Calculated properties

With SevenNet-0 (machine-learned potential), we obtain for Sr2ZrRuO6 [I4/m] (+3.6% uniaxial strain along [100], other dimensions held) an energy relative to the unstrained cell of 11.26 meV/atom and a uniaxial stress, positive in tension of 7.325 GPa.